Computed values

At the r2SCAN level, the 11 O atoms (those within 4 Å of the defect) at an O vacancy (charge +2; the missing O was bonded to 3 In and 1 Ga; nearest metals In at 2.0 Å, In at 2.2 Å, Ga at 2.8 Å, In at 2.8 Å and In at 3.5 Å) in amorphous InGaZnO4 (cooled at 270 K/ps) (remark: not checked against measurements; a learned potential made the glass; the structure isn't a minimum in HSE06; includes a lasting rearrangement of the glass; without the cell's charged background, about 0.2 eV higher per unit of positive charge) shows a mean initial-state O 1s binding-energy shift (relative to the same atoms without the defect) of -0.02 eV.
According to PBEsol ΔSCF on r2SCAN+rVV10 geometries, a C atom (in C12H33HfN4; bonded to 3 H and C; C-C 1.53 Å; one of 3 alike) of reacted Hf(NEtMe)4 (turned into C12H33HfN4 (with H from the slab, on O)) on a-SiO$_{2}$ with OH coverage of 4.1 nm⁻² (coverage 0.69 × 10¹⁴ cm⁻²) (remark: not checked against measurements; one small patch, and a learned potential made the glass; the surface is metastable, as it has a lower form; other products may be lower) has a core-level C 1s binding-energy shift (relative to C bonded to 3 H and C in gaseous Hf(NEtMe)4) of -0.59 eV.
At the LDA level, wurtzite GaN with Y on 41.7% of the cation sites (stress-free, one quasi-random Ga28Y20N48 cell, uniform polarization reversal through the layered hexagonal structure) (remark: not checked against measurements) shows a switching barrier of 165.8 meV per formula unit and an energy of the reversed state relative to the start, with the dopants left in place of -10.0 meV per formula unit.
At the r2SCAN level, an unsupported 0.63-nm-thick nanosheet with (100) faces, made of Mo [#229] (4 layers of atoms, upper face decorated with ordered nitrogen adatoms at an areal density of 10.1 nm⁻²) (remark: magnetic here, unlike the bulk, perhaps spuriously; functionals differ widely on its moments) shows a density of states at the Fermi level (per atom of the conductor) of 0.922 states/(eV atom).
According to r2SCAN+rVV10, a zero-bias MIM junction of FE Hf$_{0.5}$Zr$_{0.5}$O$_{2}$(001) (Pca2_1) with Ir(110) on both sides (8 cation planes thick, ordered alloy, fcc Ir strained to fit the film, abrupt single-domain model, polarization counted from cubic fluorite, polarized from bottom to top, with one O moved from the film's outermost layer into the electrode at the bottom interface, one per 79 Å², neutral cell, planes counted from the interface that the polarization points away from) (remark: not checked against measurements) has a defect-induced band shift relative to the Fermi level in cation plane 1 of 0.00 eV, a defect-induced band shift relative to the Fermi level in cation plane 2 of -0.06 eV, a defect-induced band shift relative to the Fermi level in cation plane 3 of -0.05 eV, a defect-induced band shift relative to the Fermi level in cation plane 4 of -0.04 eV, a defect-induced band shift relative to the Fermi level in cation plane 5 of -0.03 eV and a defect-induced band shift relative to the Fermi level in cation plane 6 of -0.02 eV.
According to rev-vdW-DF2, SiH2N(C(CH3)(NCH3))(CH3) adsorbed on Ru(10-15) (remark: some starts fell apart, so it may be short-lived) has a N-Si bond length within the adsorbate of 1.85 Å and a longest Si-H bond length within the adsorbate of 1.75 Å.
According to r2SCAN, interstitial Ti in monoclinic HfO2 [P21/c] (net spin 1 μB at charge +3 and 0 μB at charge +2) (remark: the spin is unsure; the host also self-traps holes; such energies were too low in their lab check) has a vertical emission energy if radiative (hole capture at charge +2) of 1.61 eV and a vertical photoionization energy (hole release from charge +3) of 3.31 eV.
At the r2SCAN-D4//PBE0-D3(BJ) level, the gas-phase reaction TeMe2 + NH3 → TeMe(NH2) + CH4 (remark: not checked against measurements) shows a reaction enthalpy at 298 K of 8.1 kJ/mol.
According to RPBE//rev-vdW-DF2, NiO(acac)* → Ni(acac)* + O* on the Ni(111) surface (acac: acetylacetonate) (remark: this method puts whole depositions too far uphill) has a reaction energy (each species adsorbed separately) of -0.76 eV.
At the optB88-vdW//rev-vdW-DF2 level, Al(C2H5)Cp adsorbed on Al/Ni-terminated NiAl(110) (remark: the same calculation in rev-vdW-DF2 missed its lab check) shows a formation energy (against Al(s), CH4(g) and H2(g)) of 5.72 eV.